DFT results

According to r2SCAN+rVV10, H2 adsorbed on amorphous HfO2 with 6.7 OH per nm², carrying the product of Ru(tmm)(CO)3 → Ru(tmm)(CO)2* + CO (1.19 nm² cell) (remark: one patch of a glass that a learned potential made) has a ΔS_ads (harmonic, 250 °C, 1 bar) of -77 J/(mol K). According to r2SCAN+rVV10, an inhibitor layer of benzaldehyde (bound by benzaldehyde → benzaldehyde*) on bare TiN(100) (1.78 nm² cell) (remark: this method missed its lab check on layers' densities and losses; some of the full layer's molecules are radicals) has a saturation coverage θ_sat (filled until no sites remain or further molecules gain over 0.5 eV less than the first) of 2.2 molecules per nm². At the transition-state theory on optB88-vdW//r2SCAN+rVV10 level, the reaction MoCl5 → MoCl4* + Cl* at a full inhibitor layer of acetylacetone (enol) (bound by Hacac + OH* → C5H7O2* + H2O; 2.5 per nm²), less one molecule per cell, on disordered RuO2 layer on Ru(0001), with 3.8 OH per nm² (a model of ruthenium's native oxide) (1.57 nm² cell, gas at 10 Pa) (remark: not checked against measurements; a structure isn't fully relaxed; its electronic state is in doubt; one patch of a glass that a learned potential made; the product can fall back, so it assumes a further step that takes 1 s; with estimated vibrations) shows a log10 of the net rate per site in s⁻¹ at 250 °C, for this reaction in the absence of competing ones of 2.0, a log10 of the net rate per site in s⁻¹ at 400 °C, for this reaction in the absence of competing ones of 1.6 and a log10 of the net rate per site in s⁻¹ at 550 °C, for this reaction in the absence of competing ones of 0.3. At the HSE06-D3(BJ)//r2SCAN+rVV10 level, HfCl4 adsorbed on a full inhibitor layer of acetylacetone (enol) (bound by Hacac + OH* → C5H7O2* + H2O; 2.8 per nm²), less one molecule per cell, on Cu2O(100) with 5.6 bridging OH per nm² (a model of copper's native oxide) (1.43 nm² cell) (remark: not checked against measurements) shows a molecular adsorption energy (negative if bound) of -2.16 eV. At the r2SCAN+rVV10 level, the reaction MoO2Cl2 → MoO2Cl* + Cl* at a full inhibitor layer of (dimethylamino)trimethylsilane (bound by SiMe3(NMe2) + H* → SiC3H9* + C2H7N; 2.8 per nm²), less one molecule per cell, on wurtzite-phase ZnO(0001) hydroxylated to a coverage of 5.6 bridge-bonded OH per nm² (1.44 nm² supercell) (remark: the polar slab has an unscreened field) shows a q_Bader of the reacting Zn atom at the transition state of 1.31 e, a q_Bader of the reacting O atom at the transition state of -1.24 e, a q_Bader of the reacting Mo atom at the transition state of 2.65 e and a q_Bader of the reacting Cl atom at the transition state of -0.72 e. According to rev-vdW-DF2//r2SCAN+rVV10, the reaction O-H* + MoCl5 → O-MoCl4* + HCl at a full inhibitor layer of benzoic acid (bound by PhCOOH + OH* → C7H5O2* + H2O; 3.4 per nm²) on amorphous SiO₂ with 4.1 OH per 100 Å² of surface (1.45 nm² supercell) (remark: not checked against measurements; a higher saddle may lie on the way; one patch of a glass that a learned potential made; the slab has a lower form) has a transition-state energy relative to the separated reactants of 2.44 eV, an energy barrier with respect to the adsorbed state of 3.09 eV and a transition-state energy difference between the inhibited and uninhibited surfaces (inhibited − uninhibited, each at its best site) of 2.75 eV. According to r2SCAN+rVV10, the reaction Ru(tmm)(CO)3 → C7H5O3Ru* + H* (by C-H scission; Ru(tmm)(CO)3 = tricarbonyl(trimethylenemethane)ruthenium) on clean tantalum (110) surface (1.23 nm² supercell) has a C–H separation at the saddle point for the bond that breaks of 1.50 Å, a lower bound on the imaginary frequency of the transition state of 1142 cm^-1 and a zero-point energy correction to the transition-state energy relative to the separated reactants of -0.39 eV. At the transition-state theory on r2SCAN+rVV10 level, tricarbonyl(cycloheptatriene)molybdenum adsorbed on clean cobalt (0001) surface (0.84 nm² supercell, gas pressure 10 Pa) shows a log10(θ) at adsorption-desorption equilibrium for the intact molecule, 250 °C, reactions ignored of 0.0. According to rev-vdW-DF2//r2SCAN+rVV10, RuO4 adsorbed on a full inhibitor layer of thiophene (bound by thiophene → C4H3S* + ½ H2; 4.7 per nm²) on clean copper (111) surface (1.48 nm² supercell) (remark: not checked against measurements; it binds more strongly between the inhibitors; the adsorbed precursor is ionized, so this holds only at about one per cell) has a molecular adsorption energy (negative if bound) of -0.84 eV. At the optB88-vdW//r2SCAN+rVV10 level, the reaction N-H* + Ru(C6H6)(chd) → N-Ru(C6H6)(chd·H)* (Ru(C6H6)(chd) = (benzene)(1,3-cyclohexadiene)ruthenium) on β-Si₃N₄(0001) surface terminated with 6.0 OH nm⁻² and 6.0 NH nm⁻² (1.50 nm² supercell) (remark: r2SCAN+rVV10 missed its lab check on barriers; a higher saddle may lie on the way; a lower path may exist; a spin crossing wasn't calculated; other bonds change too; the saddle may be that of another motion; the slab has a lower form) shows an energy barrier with respect to the adsorbed state of 3.12 eV and a transition-state energy relative to the separated reactants of 2.26 eV. According to ωB97M-V//r2SCAN+rVV10, bis(2,4-dimethylpentadienyl)ruthenium adsorbed on amorphous Al₂O₃ with 7.2 OH per 100 Å² of surface (2.22 nm² supercell) (remark: not checked against measurements; one patch of a glass that a learned potential made; the slab has a lower form) has a molecular adsorption energy (negative if bound) of -1.24 eV. At the transition-state theory on optB88-vdW//r2SCAN+rVV10 level, the reaction Ru(EtCp)(dmpd) → C14H19Ru* + H* (by C-H scission, with the H going to the surface's N; Ru(EtCp)(dmpd) = (2,4-dimethylpentadienyl)(ethylcyclopentadienyl)ruthenium) on bare cubic TaN(100), distorted (1.54 nm² cell, gas at 10 Pa) (remark: r2SCAN+rVV10 missed its lab check on sticking probabilities; a higher saddle may lie on the way; a structure isn't fully relaxed; crowded by its periodic images; its electronic state is in doubt; the adsorbed molecule has a nearly broken bond; the ideal slab's distortion is peculiar to this cell; the product can fall back, so it assumes a further step that takes 1 s; with estimated vibrations) shows a log10 of the net rate per site in s⁻¹ at 150 °C, for this reaction in the absence of competing ones of -10.8, a log10 of the net rate per site in s⁻¹ at 250 °C, for this reaction in the absence of competing ones of -8.5, a log10 of the net rate per site in s⁻¹ at 350 °C, for this reaction in the absence of competing ones of -6.9 and a log10 of the net rate per site in s⁻¹ at 450 °C, for this reaction in the absence of competing ones of -5.7. According to transition-state theory on optB88-vdW//r2SCAN+rVV10, the reaction Ru(tmm)(CO)3 → C7H5O3Ru* + H* (by C-H scission, on the surface's metal atoms; Ru(tmm)(CO)3 = tricarbonyl(trimethylenemethane)ruthenium) on O-precovered Mo(110) (θ = 0.5 ML, threefold hollows, 2×1 structure) (1.12 nm² supercell, gas pressure 10 Pa) (remark: r2SCAN+rVV10 missed its lab check on sticking probabilities; a lower, reacted state exists; assumes that the H is carried off; the saddle may be that of another motion) has a log10 of the net rate per site in s⁻¹ at 150 °C, for this reaction in the absence of competing ones of -2.2, a log10 of the net rate per site in s⁻¹ at 250 °C, for this reaction in the absence of competing ones of -1.9, a log10 of the net rate per site in s⁻¹ at 350 °C, for this reaction in the absence of competing ones of -1.7 and a log10 of the net rate per site in s⁻¹ at 450 °C, for this reaction in the absence of competing ones of -1.6. At the r2SCAN+rVV10 level, the reaction Si(nPr)(OMe)3 → Si(nPr)(OMe)2* + OMe* (with one of the surface's OH pulled off it and onto the Si; Si(nPr)(OMe)3 = trimethoxy(propyl)silane) on hydroxylated monoclinic ZrO₂(1̄11) with 4.5 bridging OH nm⁻² (1.33 nm² supercell) shows a length of the new Si-O bond in the product of 1.69 Å and a length of the new O-Zr bond in the product of 2.01 Å. At the transition-state theory on optB88-vdW//r2SCAN+rVV10 level, the reaction Ru(EtCp)2 → C14H17Ru* + H* (by C-H scission; Ru(EtCp)2 = bis(ethylcyclopentadienyl)ruthenium) at a full inhibitor layer of (dimethylamino)trimethylsilane (bound by SiMe3(NMe2) + H* → SiC3H9* + C2H7N; 2.7 per nm²), less one molecule per cell, on amorphous MoO3 with 4.1 OH per nm² (a model of molybdenum's native oxide) (1.46 nm² cell, gas at 10 Pa) (remark: not checked against measurements; a lower path may exist; a surface atom is drawn up, over an unknown barrier; from a constrained structure, not a true saddle; one patch of a glass that a learned potential made; the product can fall back, so it assumes a further step that takes 1 s; with estimated vibrations) shows a log10 of the net rate per site in s⁻¹ at 150 °C, for this reaction in the absence of competing ones of -12.9, a log10 of the net rate per site in s⁻¹ at 250 °C, for this reaction in the absence of competing ones of -11.0 and a log10 of the net rate per site in s⁻¹ at 350 °C, for this reaction in the absence of competing ones of -11.4. According to rev-vdW-DF2//r2SCAN+rVV10, the reaction O-H* + MoF6 → O-MoF5* + HF on Si₀.₅Ge₀.₅(100) with Si–Ge dimers each carrying OH on the Si and H on the Ge, the OH alternating sides along the row (1.22 nm² supercell) (remark: r2SCAN+rVV10 missed its lab check on barriers; an electron probably moves on adsorption; one random arrangement of the alloy) has an energy barrier with respect to the adsorbed state of 0.63 eV.